Simulation summary

| Crystal | Space group | Theory | Remark | Result |
|---|---|---|---|---|
| triclinic Ga2InLuO6 | P-1 | r2SCAN meta-GGA | - | largest principal effective mass of holes 14.98 m0; separation ΔE between the top valence band and the next lower band at the hole band edge 0.12 eV; minimum interband spacing to the next-higher band over near-edge electron states 3.12 eV; smallest separation ΔE_min to the next band for near-edge hole states 0.01 eV; splitting between the spin-up and spin-down conduction band minima 0.00 eV; abs(Ev↑ − Ev↓) 0.00 eV |
| NiAs-type barium monoxide | - | r2SCAN meta-GGA | - | largest principal effective mass of holes 1.83 m0; separation ΔE between the top valence band and the next lower band at the hole band edge 0.86 eV; minimum interband spacing to the next-higher band over near-edge electron states 1.81 eV; smallest separation ΔE_min to the next band for near-edge hole states 0.42 eV; splitting between the spin-up and spin-down conduction band minima 0.00 eV; abs(Ev↑ − Ev↓) 0.00 eV |
| tetragonal GaAg2Se2I | I-4m2 | r2SCAN+rVV10 | - | largest principal effective mass of holes 0.81 m0; separation ΔE between the top valence band and the next lower band at the hole band edge 0.00 eV; minimum interband spacing to the next-higher band over near-edge electron states 1.77 eV; smallest separation ΔE_min to the next band for near-edge hole states 0.00 eV |
| CsGeAs3O6 | R3m | r2SCAN meta-GGA | or more | largest principal effective mass of holes 50 m0 |
| elpasolite cesium silver indium chloride | - | r2SCAN+rVV10 | - | largest principal effective mass of holes 0.83 m0; separation ΔE between the top valence band and the next lower band at the hole band edge 0.00 eV; minimum interband spacing to the next-higher band over near-edge electron states 4.02 eV; smallest separation ΔE_min to the next band for near-edge hole states 0.00 eV |
| Bi2SiO5 | Cmc21 | r2SCAN meta-GGA | - | largest principal effective mass of holes 5.28 m0; separation ΔE between the top valence band and the next lower band at the hole band edge 0.57 eV; minimum interband spacing to the next-higher band over near-edge electron states 0.92 eV; smallest separation ΔE_min to the next band for near-edge hole states 0.44 eV |
| cubic ScCuCs2I6 | Fm-3m | r2SCAN+rVV10 | - | largest principal effective mass of holes 0.97 m0; separation ΔE between the top valence band and the next lower band at the hole band edge 0.00 eV; minimum interband spacing to the next-higher band over near-edge electron states 0.04 eV; smallest separation ΔE_min to the next band for near-edge hole states 0.00 eV; splitting between the spin-up and spin-down conduction band minima 0.00 eV; abs(Ev↑ − Ev↓) 0.00 eV |
| trigonal La4O5Te | P-3m1 | a calculation of effective masses (r2SCAN on HSE06's structure, without spin-orbit coupling) | or more | largest principal effective mass of holes 50 m0 |
| monoclinic Nb2O3Br4 | C2 | r2SCAN+rVV10 | or more | largest principal effective mass of holes 50 m0 |
| hexagonal HgAsO3 | P63/mcm | r2SCAN+rVV10 | - | largest principal effective mass of holes 1.83 m0; separation ΔE between the top valence band and the next lower band at the hole band edge 0.83 eV; minimum interband spacing to the next-higher band over near-edge electron states 1.65 eV; smallest separation ΔE_min to the next band for near-edge hole states 0.51 eV; splitting between the spin-up and spin-down conduction band minima 0.00 eV; abs(Ev↑ − Ev↓) 0.00 eV |
| tetragonal Mn2KSbSe | I4mm | r2SCAN meta-GGA | - | largest principal effective mass of holes 29.98 m0; separation ΔE between the top valence band and the next lower band at the hole band edge 0.81 eV; minimum interband spacing to the next-higher band over near-edge electron states 0.05 eV; smallest separation ΔE_min to the next band for near-edge hole states 0.71 eV |
| chalcopyrite lithium indium telluride | I-42d | r2SCAN+rVV10 | - | largest principal effective mass of holes 0.74 m0; separation ΔE between the top valence band and the next lower band at the hole band edge 0.09 eV; minimum interband spacing to the next-higher band over near-edge electron states 0.59 eV; smallest separation ΔE_min to the next band for near-edge hole states 0.01 eV; splitting between the spin-up and spin-down conduction band minima 0.00 eV; abs(Ev↑ − Ev↓) 0.00 eV |